## WTaB (Cmcm)
r2SCAN meta-GGA results
bulk elastic modulus: 309 GPa

## MgSc₃C (Pm-3m)
r2SCAN meta-GGA results
bulk elastic modulus: 88 GPa

## InCoSc₂ (Fm-3m)
r2SCAN meta-GGA results
bulk elastic modulus: 85 GPa

## GaSr₃Na₃As₄ (P6₃mc)
r2SCAN+rVV10 results
bulk elastic modulus: 38 GPa

## Ti₂PbO₆ (C2/m)
r2SCAN meta-GGA results
bulk elastic modulus: 160 GPa

## Cu₂Ni₇ (P-31m)
r2SCAN meta-GGA results
bulk elastic modulus: 205 GPa

## Fe₄Ba₄O₁₁ (Cmmm)
r2SCAN meta-GGA results
bulk elastic modulus: 116 GPa

## Sn₃CuK (I4mm)
r2SCAN meta-GGA results
bulk elastic modulus: 46 GPa

## HgBaO₂ (R-3m)
r2SCAN+rVV10 results
bulk elastic modulus: 55 GPa

## NaBaYF6 (P3)
r2SCAN meta-GGA results
bulk elastic modulus: 69 GPa

## Hg₂Pd₅Mg (Cmmm)
r2SCAN meta-GGA results
bulk elastic modulus: 138 GPa

## Mn₂Bi₃O₆Cl (P2/c)
r2SCAN+U+rVV10 results
bulk elastic modulus: 45 GPa